First-principles data

ωB97M-V/SMD//B3LYP-D4 run on water-induced Si–Ge bond scission in aqueous SiH2(OH)-GeH3 (a molecular model of SiGe), in neat water with 3 additional explicit waters, associative route (remark: this method missed its lab check; ωB97M-V's barriers for Ge and SiGe are far above those from measured etch rates) finished: maximum Gibbs energy rise from the reactants or any minimum to a later transition state at 25 °C = 94.0 kJ mol⁻¹, per-bond log10 TST rate (rate in s⁻¹) in water alone at T = 25 °C = -3.7
HSE06 run on O at an interstitial site in low-density amorphous InGaZnO4, ρ = 4.75 g cm⁻³, local structure when q = 0: peroxide unit, one O bound to Ga/In at 1.89/2.15 Å, the other to Zn/In at 2.05/2.22 Å (remark: a learned potential made the glass; not checked against measurements, and a related check on crystals missed; one site in one model; includes a lasting rearrangement of the glass) finished: (−2/0) charge transition level above the VBM = 1.35 eV